Task: estimate the r2SCAN+rVV10 result for the reaction Si-C + H2 → Si-H + H-C of one molecule with one Si-C bond in amorphous silicon oxycarbide with 9% C and no H (modelled as Si42C10O64) (at one 1.98 Å bond picked for a low transition state and for a low product, with the attacked Si bonded to 3 O and 1 C, and the leaving C to 4 Si at angles of 108°, 108° and 120° to the bond, in the product) (remark: the glass is a bond-switching model).
Answer: Si···C separation of the attacked centre and the leaving atom 3.85 Å, Si(attacked)–H(attacking, from the molecule) distance 1.45 Å, distance between the attacking H of the molecule and the transferred H 3.79 Å and distance between the leaving C and the transferred H 1.10 Å